Computed values

cubic VCr4CuS8 (space group No. 216) by SevenNet-l3i5 (machine-learned potential) (remark: not the ground state) → K_0 90 GPa
orthorhombic NbVO4 (space group No. 51) by DFT (PBE) → K_0 115 GPa
tetragonal Cu3Mn5 (space group No. 139) by MACE-MPA-0 (machine-learned potential) (remark: not the ground state) → K_0 114 GPa
monoclinic ordered HgS0.25Se0.25Te0.5 (space group No. 6) by Stillinger-Weber (force field) → K_0 49 GPa
L12 NiFe3 (space group No. 221) by MACE-MPA-0 (machine-learned potential) (remark: doubtful: the cell is unstable against strain in DFT) → K_0 131 GPa
BaFe2SnO6 (space group P4/mmm) by PET-OMat-S (machine-learned potential) → K_0 140 GPa
trigonal ordered Al0.5Ga0.5Bi (space group No. 156) by PET-OMat-S (machine-learned potential) → K_0 36 GPa
dhcp Al by PBEsol+D3(BJ) → K_0 90 GPa; vs measured: Al (Fm-3m): bulk modulus 75.2 GPa